Computed values

Crystal & Symmetry & System & Functional & Electronic DOS in a window of about ±0.4 eV centered on the Fermi energy [states/eV per atom] \\
\hline
MgCd5Hg2Te8 & Pm & - & HSE06 & 0.244 \\
Sc3FeIn3Ge2 & P31m & - & GGA-PBEsol & 0.573 \\
V-phase Sc$_{2}$AlSi$_{2}$ & - & - & rSCAN & 0.350 \\
Zr$_{6}$VSb$_{2}$ & P31m & substitutional Pb on the Sb site, 1 in 6 & GGA-PBEsol & 0.882 \\
B2 YIn & Pm-3m & neutral interstitial C atom, 32-atom cell & GGA-PBEsol & 0.550 \\
Mo$_{2}$SnSe$_{6}$ & Cm & - & r²SCAN+rVV10 & 0.280 \\
Mg$_{2}$Ag$_{5}$Cu & Pbam & substitutional Zn on the Mg site, 1 in 8 & r²SCAN & 0.273 \\
1T-ZrTe2 & P-3m1 & Pb substituting for Zr, 25% Pb & MS-B86bl & 0.513 \\